First-principles data

Task: estimate the PBE result for GaAlN2 (P3m1) (uniaxially strained by +1.5% along [0001]).
Answer: reciprocal of the direction-averaged inverse hole effective mass 0.685 m₀, strain-induced change in total energy 2.551 meV per atom and σ (uniaxial, tension positive) 4.998 GPa